Simulation summary

| formula | symmetry | functional | result |
|---|---|---|---|
| ZrAu₇ | Fm3̄m, no. 225 | DFT-r2SCAN | density of electronic states g(E) within roughly 0.2 eV on either side of the Fermi level 0.756 states/eV per atom; GH 20.95 GPa; E_Hill 60.05 GPa; elastic constant C11 172.7 GPa; elastic constant C12 137.9 GPa; elastic constant C44 23.72 GPa |
| ScIrFeB₂ | I4̄m2, no. 119 | DFT-PBEsol | volume 11.2 Å³/atom |
| PbTiO₃ | R3̄c, no. 167 | DFT-r2SCAN | median photon energy of the optical transitions 5.712 eV |
| HfFe₄Al₈ | I4/mmm, no. 139 | DFT-PBEsol | a 8.492 Å; length of lattice vector c 4.925 Å; theoretical density 5.777 g cm⁻³; mean nearest-neighbour distance 2.527 Å; shortest Al–X distance (X in the first shell) 2.471 Å; maximum first-shell bond length around aluminum 3.144 Å |